Computed values

crystal; case; theory; remark; reaction energy (to the adsorbed products) [eV]
clean TiN(100) surface; "reaction 4 PC8H18O3* → P2C16H34O5* + PC8H19O3* + PC8H17O3* + H2O* at a full inhibitor layer of octylphosphonic acid (bound by OctPO3H2 → PC8H18O3* + ½ H2; 5.0 per nm²), 1.78 nm² cell"; RPBE//r2SCAN+rVV10; "r2SCAN+rVV10 missed its lab check on layers' densities and losses; other bonds change too; the products may lie far above their lowest places"; 1.10